Calculated properties

| Formula | Symmetry | Case | Method | Remark | Result |
|---|---|---|---|---|---|
| bilayer of GaSe-type Ga2SeTe (Te-Ga-Ga-Se from the bottom) on SnSe2 in AbC AbbA stacking | - | stacking sequence read from the bottom up, capital letters denote anions, lattice-matched by strain | HSE06 on r2SCAN+rVV10 geometries | not checked against measurements | VB edge position at Γ relative to E_vac on the upper side -5.703 eV; fraction of the VBM state localized on layer 1 from the bottom 0.00 %; fraction of the VBM state localized on layer 2 from the bottom 100 %; E_CBM at M w.r.t. the vacuum above the top surface -5.331 eV; contribution of layer 1 from the bottom to the conduction band minimum 96 %; contribution of layer 2 from the bottom to the conduction band minimum 4 % |
| gas-phase dissociative ionization e⁻ + TeMe(NEt2) → Te(NEt2) + CH3⁺ + 2 e⁻ | - | - | PBE0-D3(BJ)//ωB97X-D3(BJ) | not checked against measurements | thermochemical reaction threshold ΔE(0 K) 12.00 eV |
| hydroxylated (101) face of α-cristobalite SiO2 with 4.9 OH nm⁻² present as single silanols | - | band of the antisymmetric C-H stretch of CH3 bonded to Ga (4 modes per cell) at the reacting site after the step O-SiMe3* + GaMe3 → O-GaMe2* + SiMe4 (earlier: SiMe3(NMe2) binds at O-H and loses NMe2 as HNMe2), computational cell 1.6 nm² in area | r2SCAN+rVV10 | such values missed their lab check in r2SCAN+rVV10; the product may have lower forms | harmonic band position averaged over modes with intensities as weights 3113 cm-1; band position with Morse anharmonic correction 2986 cm-1; harmonic wavenumber with deuterium substituted for hydrogen 2303 cm-1 |
| gas-phase exchange SiH2(CH3)(N(CH3)2) + AlH3 = SiH3N(CH3)2 + AlH2(CH3) | - | - | CCSD(T)//ωB97X-D3(BJ) | not checked against measurements | H(TS) − H(separated reactants) at 298 K on the singlet (S = 0) surface 56.0 kJ mol⁻¹ |
| layered hexagonal AlN alloyed with Y (33.3% of the cation sublattice), flat layers imposed | - | pinned to the wurtzite polymorph's (0001) surface mesh, biaxial in-plane strain of -3%, cation disorder from a single Al32Y16N48 SQS | LDA | not checked against measurements | cell length a 3.225 angstrom; cell parameter c 5.547 angstrom |
| GaAs(110), with one OH on each top Ga and one H on each top As | - | band of the antisymmetric C-H stretch of CH3 bonded to Si (6 modes per cell) at the reacting site after the step O-H* + SiMe3(NMe2) → O-SiMe3* + HNMe2, 1.4 nm² cell | PBEsol | the product may have lower forms | harmonic band position averaged over modes with intensities as weights 3027 cm-1 |
| hexagonal La2O3 | P-3m1 | Al on La's site next to Zr on La's site, charge +1, atom: Al with 4 O at 1.77 to 1.81 Å, part of the defect | r²SCAN | - | Al Bader charge q (ground state) 2.46 e |
| amorphous In2O3 | - | In atom (neighbours O at 2.09, 2.13, 2.15, 2.28, 2.31 and 2.35 Å; nearest metal In at 3.16 Å; 2.55 Å from the defect) at interstitial H (charge +1; as a hydroxyl; nearest metals In at 2.6 Å, In at 2.6 Å, In at 2.6 Å, In at 2.7 Å and In at 2.8 Å) | HSE06 on r2SCAN geometries | such values missed their lab check, which had only other elements; a learned potential made the glass | ¹¹⁵In NQCC (C_Q) -194 MHz; quadrupolar asymmetry parameter ηQ 0.81 |
| aqueous [Zr(C5HF6O2)(OH)3(H2O)] | - | octahedral, singlet, ligand bound by 2 carbonyl O; ligand, in any protonation state: hexafluoroacetylacetonate | ωB97M-V/SMD//B3LYP-D4 with 12 explicit outer waters | - | total charge on the outer waters from IAO population analysis 0.14 e |
| perfect crystal of WC-type TaN | - | strained in tension perpendicular to (0001) at 0 K, lateral lattice vectors frozen, shear not allowed, minimal cell and hence no slip, tensile stress > 0 | RPBE | - | tensile stress at 33.75% strain 100.5 GPa; tensile stress at 34.5% strain 100.1 GPa; tensile stress at 36% strain 99.1 GPa; tensile stress at 39% strain 95.8 GPa; tensile stress at 42% strain 91.3 GPa |
| amorphous oxide of In and Zn in the atomic ratio 1:1 | - | In atom (bonded to 5 O at 2.06 to 2.17 Å), quenched, defect-free, sample ID 7 | r²SCAN | such values missed their lab check, which had only other elements; a learned potential made the glass | ¹¹⁵In NQCC (C_Q) -230 MHz; quadrupolar asymmetry parameter ηQ 0.71 |
| silicon monovacancy near the interface of HfO2 with the (001) face of silicon | - | 3.0 Å into the Si from interface 2, the lower (001) face of Si against HfO2, at a site bonded to 4 Si | r²SCAN | one site in one model; one charge is only metastable; the same calculation in HSE06 missed its lab check | Fermi energy relative to the Si VBM at which charge states -1 and -2 are equally stable 1.02 eV |
| V_N defect in the interface region of Al2O3 on Al0.25Ga0.75N(0001) | - | 3.5 Å deep in Al0.25Ga0.75N from interface 2, the N-polar (000-1) face of Al0.25Ga0.75N in contact with Al2O3, 4-fold Ga coordinated | r²SCAN | one site in one model; a metastable level in HSE06; the same calculation in HSE06 missed its lab check | Fermi level position above the Al0.25Ga0.75N VBM where the stable charge state changes between +2 and +1 0.34 eV; Fermi level position above the Al0.25Ga0.75N VBM where the stable charge state changes between +1 and 0 2.68 eV; Fermi level position above the Al0.25Ga0.75N VBM where the stable charge state changes between 0 and -1 2.74 eV |
| SiCl4(ads) → SiCl3(ads) + Cl(ads) on NbSi2(10-12) (Si termination, I precoverage 5.2 nm⁻²) | - | slab area 1.53 × 10⁻¹⁴ cm² per cell | harmonic transition-state theory on RPBE//rev-vdW-DF2 | the surface itself rearranges; may be too fast, as any rise to the separated fragments isn't counted; the reactant is unbound in this method, so this means little | 200 °C forward rate constant, log10(k/s⁻¹) -10.0; 300 °C forward rate constant, log10(k/s⁻¹) -6.1; 400 °C forward rate constant, log10(k/s⁻¹) -3.5 |
| amorphous oxide of Ga and Zn in the atomic ratio 1:5 | - | O atom (bonded to 1 Ga and 2 Zn at 1.85 to 1.93 Å), quenched, defect-free, sample ID 6 | HSE06 on r2SCAN geometries | such values missed their lab check; a learned potential made the glass | nuclear quadrupole coupling constant C_Q of ¹⁷O 3.55 MHz |
| amorphous oxide of Ga and Zn in the atomic ratio 2:1 | - | O atom (bonded to 1 Ga and 3 Zn; 3.44 Å from the defect) at interstitial H (charge +1; as a hydroxyl; nearest metals Ga at 2.3 Å, Zn at 2.6 Å, Zn at 2.6 Å, Ga at 3.1 Å and Zn at 3.1 Å) | r²SCAN | not checked against measurements; a learned potential made the glass; without the cell's charged background, about 0.2 eV higher per unit of positive charge; with the core hole its sign may differ | ΔEB(O 1s, initial state) with respect to the pristine-film O average -0.68 eV; O 1s binding energy shift without final-state effects, relative to the same atom in the absence of the defect -0.01 eV |
| W on In's site near the interface of amorphous HfO2 on amorphous In3GaZn2O8 | - | 0.7 Å into the amorphous In3GaZn2O8 from interface 2, at a site bonded to 6 O | HISS | one site in one model; one charge is only metastable; the glass itself may hold the carrier; not converged with the cell's size | defect level (+2/+1) above EV of a-In3GaZn2O8 3.23 eV |
| HfB2 | P6/mmm | one F atom captured by the B monovacancy, F with 3 Hf and 4 B neighbors | PBEsol on rescaled r2SCAN geometries | not checked against measurements | ZPE-uncorrected E_bind(F_i–vacancy) with attraction taken as positive 3.25 eV; vacancy trap binding energy for the fluorine interstitial (attraction positive, r2SCAN ZPVE included) 3.25 eV |
| gaseous NiCp(NO) | - | - | ωB97X-D3(BJ) | spin-contaminated | electric dipole moment 1.14 D |
| amorphous oxide of In and Zn in the atomic ratio 2:1 | - | O atom (bonded to 3 In at 2.07 to 2.20 Å), quenched, defect-free, sample ID 5 | HSE06 on r2SCAN geometries | such values missed their lab check; a learned potential made the glass; the sign means little, as η is near 1 | nuclear quadrupole coupling constant C_Q of ¹⁷O -3.48 MHz |
| perovskite SrTiO3 with 3 Sr replaced by Ba in a supercell of 4 formula units | - | lowest arrangement found, (111) film at -2% biaxial strain, space group Pm, pseudocubic axes a ≤ b ≤ c | r2SCAN+rVV10 | this method missed its lab check; functionals disagree on how polar it is; for one orientation of the dopants; the cell is polar, so this may be a frozen ferroelectric's response; r2SCAN+rVV10 missed a lab check of how strain shifts anatase's soft mode; omits the quantum motion that keeps real SrTiO3 non-polar | fraction of the b-axis ionic permittivity due to the soft mode 0.10; fraction of the c-axis ionic permittivity due to the soft mode 0.10 |
| amorphous Ti45Si30N25 (a-Ti45Si30N25) | - | generated by melt quenching | r2SCAN on PBEsol geometries | a learned potential made the glass | Fermi-level density of states 0.44 states/(eV atom) |
| IrF6 on NH/Ir(211) at a precoverage of 7.3 NH/nm² | - | slab area 1.09 × 10⁻¹⁴ cm² per cell | r2SCAN+rVV10//rev-vdW-DF2 | the same calculation in rev-vdW-DF2 missed its lab check on clean surfaces; includes a transfer of charge that depends on the cell, and is probably overstated | adsorption energy ΔE_ads (exothermic negative) -3.43 eV |
| outward diffusion of O at the Si/Ti-terminated TiSi(210) surface | - | axes b < c < a, the most weakly bound atom of an adsorbed layer of 5.1 O atoms/nm² (5 per cell), with the others left on the surface, from its most stable site up to 2.15 Å deep to that on the surface | r2SCAN+rVV10 + harmonic transition-state theory on rescaled rev-vdW-DF2 geometries and vibrations | not checked against measurements; the saddle leads to a state with a displaced host atom | decimal logarithm of the rate constant k in reciprocal seconds at 200 °C 7.3; decimal logarithm of the rate constant k in reciprocal seconds at 300 °C 8.3; decimal logarithm of the rate constant k in reciprocal seconds at 400 °C 9.0 |